DFT results

Ba4WO7 (P21, monoclinic)
functional: B3LYP
net magnetization: 0.00 μB/atom